Computed values

r²SCAN gives Mg6ScS8 in Fm-3m a mean Bader basin volume (Mg) of 5.6 Å³, a mean Bader basin volume (Sc) of 9.7 Å³ and a mean Bader basin volume (S) of 29.6 Å³.
r²SCAN predicts that PtAg6Au8 in R-3 has a mean Bader basin volume (Pt) of 17.9 Å³, a mean Bader basin volume (Ag) of 16.3 Å³ and a mean Bader basin volume (Au) of 18.6 Å³.
r²SCAN gives Y6RuSn2 intermetallic in P-62m, hexagonal a mean Bader basin volume (Y) of 19.4 Å³, a mean Bader basin volume (Ru) of 44.0 Å³ and a mean Bader basin volume (Sn) of 44.3 Å³.
r²SCAN gives LiBiBO3 in P-1, triclinic a mean Bader basin volume (Li) of 3.0 Å³, a mean Bader basin volume (Bi) of 25.9 Å³, a mean Bader basin volume (B) of 1.6 Å³ and a mean Bader basin volume (O) of 16.9 Å³.
r²SCAN predicts that the samarium iridium boride SmIr2B2 in Fddd, orthorhombic has a mean Bader basin volume (Sm) of 17.6 Å³, a mean Bader basin volume (Ir) of 19.7 Å³ and a mean Bader basin volume (B) of 8.5 Å³.
r²SCAN predicts that La2Ni3CuSi4 in P-4m2 has a mean Bader basin volume (La) of 19.8 Å³, a mean Bader basin volume (Ni) of 14.8 Å³, a mean Bader basin volume (Cu) of 14.1 Å³ and a mean Bader basin volume (Si) of 16.2 Å³.
r²SCAN predicts that BaLa2CuS5 in I4/mcm has a mean Bader basin volume (Ba) of 26.5 Å³, a mean Bader basin volume (La) of 20.1 Å³, a mean Bader basin volume (Cu) of 12.9 Å³ and a mean Bader basin volume (S) of 27.1 Å³.
r²SCAN predicts that SrMgAg4Zn2 intermetallic in R-3m, rhombohedral has a mean Bader basin volume (Sr) of 20.7 Å³, a mean Bader basin volume (Mg) of 6.0 Å³, a mean Bader basin volume (Ag) of 25.1 Å³ and a mean Bader basin volume (Zn) of 17.8 Å³.